Simulation summary

Formula  Symmetry  Case  Method  Remark  Result
InGaSb2  P3m1  biaxially strained by -2% in the (0001) plane  PW91  -  energy relative to the unstrained structure 8.717 meV/atom; half-trace of the in-plane stress tensor (compression negative) -1.992 GPa
AlBN2  Pm  +2.4% biaxial strain in the (001) plane  rev-vdW-DF2  -  energy relative to the unstrained structure 10.58 meV/atom; half-trace of the in-plane stress tensor (compression negative) 7.353 GPa
InCuGa2O4  P-6m2  biaxially strained by -1.6% in the (10-10) plane  GGA-PBEsol  -  energy relative to the unstrained structure 7.472 meV/atom; half-trace of the in-plane stress tensor (compression negative) -6.287 GPa
In2Ga5As2Sb5  Cm  +1% biaxial strain in the (100) plane, other dimensions held  GGA-PBEsol  -  energy relative to the unstrained structure 1.955 meV/atom; half-trace of the in-plane stress tensor (compression negative) 1.181 GPa
LiZrNbAg  Pmm2  +2% biaxial strain in the (100) plane, other dimensions held  PBEsol+D3(BJ)-ATM  doubtful  energy relative to the unstrained structure 9.642 meV/atom
Mn3Ga  Pm-3n  +0.5% uniaxial strain along [111]  PET-OMat-S (machine-learned potential)  -  energy relative to the unstrained structure 0.204 meV/atom; uniaxial stress σ (positive in tension) 1.147 GPa
In2AlN3  P-3m1  +2.4% uniaxial strain along [11-20], other dimensions held  MACE-MPA-0 (machine-learned potential)  -  energy relative to the unstrained structure 6.465 meV/atom; uniaxial stress σ (positive in tension) 7.303 GPa
Mg2TiSiO6  R3  -2.4% [11-20] uniaxial strain  PET-OMat-S (machine-learned potential)  -  energy relative to the unstrained structure 4.945 meV/atom; uniaxial stress σ (positive in tension) -6.675 GPa
GaSe  -  two-dimensional structure, -1.2% in-plane biaxial strain  GGA-PBEsol  -  energy relative to the unstrained structure 3.169 meV/atom; avg. in-plane σ2D (tension > 0) -1.197 N/m
InGaP2  P3m1  +1% [0001] uniaxial strain  GFN1-xTB (tight binding)  -  energy relative to the unstrained structure 0.953 meV/atom; uniaxial stress σ (positive in tension) 1.264 GPa
Ag2TaNbO6  R3  (0001) biaxial strain, ε∥ = +3%, ε⊥ = 0  PET-MAD-S 1.6 (machine-learned potential)  -  energy relative to the unstrained structure 21.53 meV/atom; half-trace of the in-plane stress tensor (compression negative) 8.615 GPa
BaPbSn2S4  C2/m  +1.5% biaxial strain in the (010) plane  GGA-PBEsol  -  energy relative to the unstrained structure 2.846 meV/atom; half-trace of the in-plane stress tensor (compression negative) 1.171 GPa
Sr3HfTiO7  I4mm  biaxially strained by +1.2% in the (001) plane  r²SCAN  -  energy relative to the unstrained structure 3.641 meV/atom; half-trace of the in-plane stress tensor (compression negative) 3.630 GPa
Ba2ZrTiO6  Fm-3m  (001) biaxial strain, ε∥ = +2%, ε⊥ = 0  r²SCAN  -  energy relative to the unstrained structure 13.35 meV/atom; half-trace of the in-plane stress tensor (compression negative) 7.365 GPa
Hf3ZrN4  I4/mmm  (110) biaxial strain, ε∥ = +2.4%, ε⊥ = 0  PET-OMat-S (machine-learned potential)  -  energy relative to the unstrained structure 23.07 meV/atom; half-trace of the in-plane stress tensor (compression negative) 12.42 GPa
ZrTaW4N6  P3m1  biaxially strained by +1.5% in the (0001) plane  GGA-PBEsol  doubtful  energy relative to the unstrained structure 8.299 meV/atom
CdZnTiSe4  I-4  biaxially strained by +1.5% in the (001) plane  PET-OMAD-S (machine-learned potential)  -  energy relative to the unstrained structure 1.825 meV/atom; half-trace of the in-plane stress tensor (compression negative) 0.755 GPa
alumotantite (AlTaO4)  -  +1% [010] uniaxial strain  PET-OMat-S (machine-learned potential)  -  energy relative to the unstrained structure 0.964 meV/atom; uniaxial stress σ (positive in tension) 3.005 GPa
4H-Ge  P63/mmc  biaxially strained by +4.5% in the (0001) plane  CHGNet 0.3.0 (machine-learned potential)  -  energy relative to the unstrained structure 7.754 meV/atom; half-trace of the in-plane stress tensor (compression negative) 1.185 GPa
CdZnSi2O6  R3  biaxially strained by +3% in the (0001) plane  GGA-PBEsol  -  energy relative to the unstrained structure 24.42 meV/atom; half-trace of the in-plane stress tensor (compression negative) 13.14 GPa
GaAl2As3  P3m1  +0.5% biaxial strain in the (0001) plane  revPBE+D3(BJ)  -  energy relative to the unstrained structure 0.532 meV/atom; half-trace of the in-plane stress tensor (compression negative) 0.820 GPa
alpha-LiAlO2  R-3m  +1% biaxial strain in the (11-20) plane  rigid-ion Morse (force field)  -  energy relative to the unstrained structure 1.786 meV/atom; half-trace of the in-plane stress tensor (compression negative) 3.538 GPa
TaNb4C5  R-3m  (0001) biaxial strain, ε∥ = +4.5%, ε⊥ = 0  GGA-PBE  -  energy relative to the unstrained structure 91.67 meV/atom; half-trace of the in-plane stress tensor (compression negative) 26.41 GPa
Fe3PdNi2  C2/m  +2% biaxial strain in the (001) plane, other dimensions held  PET-OMat-S (machine-learned potential)  -  energy relative to the unstrained structure 10.46 meV/atom; half-trace of the in-plane stress tensor (compression negative) 6.624 GPa
cubic SrHfO3  Pm-3m  -1.6% uniaxial strain along [110]  SevenNet-0 (machine-learned potential)  -  energy relative to the unstrained structure 2.576 meV/atom; uniaxial stress σ (positive in tension) -3.612 GPa
B11 TiAg  -  +0.75% [100] uniaxial strain  EAM (force field)  -  energy relative to the unstrained structure 0.239 meV/atom; uniaxial stress σ (positive in tension) 0.555 GPa
Fe4Co2PtNi  C2/m  (001) biaxial strain, ε∥ = +2%, ε⊥ = 0  PET-OMat-S (machine-learned potential)  -  energy relative to the unstrained structure 11.07 meV/atom; half-trace of the in-plane stress tensor (compression negative) 7.033 GPa
Ti2CoSi  F-43m  (001) biaxial strain, ε∥ = +2%, ε⊥ = 0  MACE-MPA-0 (machine-learned potential)  -  energy relative to the unstrained structure 10.35 meV/atom; half-trace of the in-plane stress tensor (compression negative) 5.853 GPa
K2Na2H4SeS3  Cm  +4.5% shear strain between [100] and [010]  r²SCAN  -  energy relative to the unstrained structure 1.912 meV/atom; shear stress σs 0.651 GPa
Pd2Ni2GeSi3  Pm  biaxially strained by -2.4% in the (010) plane  MACE-MPA-0 (machine-learned potential)  -  energy relative to the unstrained structure 7.040 meV/atom; half-trace of the in-plane stress tensor (compression negative) -3.200 GPa
WS2  -  two-dimensional structure, -1.5% in-plane biaxial strain  LDA  -  energy relative to the unstrained structure 8.242 meV/atom; avg. in-plane σ2D (tension > 0) -3.060 N/m
Pb2SnSSe2  Immm  +1.5% [100] uniaxial strain  PET-OMat-S (machine-learned potential)  -  energy relative to the unstrained structure 0.878 meV/atom; uniaxial stress σ (positive in tension) 0.671 GPa